Calculated properties

With PBE, we obtain for ordered Sn0.125Si0.875C (space group P3m1, #156) an enthalpy of formation of -0.06 eV/atom.

With PBEsol, we obtain for Na6ZnSb2 (space group C2/m) an enthalpy of formation of -0.25 eV/atom.

With r2SCAN+D3(BJ), we obtain for Ga5 In1 Se6 (space group Cm, #8) an enthalpy of formation of -0.67 eV/atom.

Calculations on RbLiSO4 (space group P63) with PBE yield an enthalpy of formation of -1.92 eV/atom.

Calculations on CdMn3Te4 (space group P-3m1) with MACE-MPA-0 (machine-learned potential) yield an enthalpy of formation of -0.18 eV/atom.

With PBE+D3(BJ), we obtain for Br1 N1 Ta1 (space group P-3m1, #164) an enthalpy of formation of -0.55 eV/atom.

As measured, HfC (B1, Fm-3m) has a formation enthalpy of -230.3 kJ/mol (298 K). Calculations on zinc-blende HfC with PBE yield an enthalpy of formation of -0.37 eV/atom.

Calculations on Mo1 Nb1 S8 W2 (space group Pmm2, #25) with LDA (remark: doubtful: it includes the strain energy of another functional's geometry) yield an enthalpy of formation of -1.19 eV/atom.